Computed values

[GGA-PBE] Si2CGe (010) [Cm], 8.6 Å thick film: mean distance to the nearest neighbour = 2.006 Å, distance between the film's outermost nuclei = 8.322 Å, shortest distance between two atoms = 1.793 Å
[GGA-PBEsol] TiTaMo2 (010) [Imm2], 6.7 Å thick film: mean distance to the nearest neighbour = 2.647 Å, distance between the film's outermost nuclei = 4.348 Å, shortest distance between two atoms = 2.596 Å
[GGA-PBE] NbVO5 (010) [Cm], 9.3 Å thick film: mean distance to the nearest neighbour = 1.744 Å, distance between the film's outermost nuclei = 8.507 Å, shortest distance between two atoms = 1.595 Å
[GGA-PBE] Ga5AlAs6 (010) [Cm], 12.2 Å thick film: mean distance to the nearest neighbour = 2.480 Å, distance between the film's outermost nuclei = 10.68 Å, shortest distance between two atoms = 2.464 Å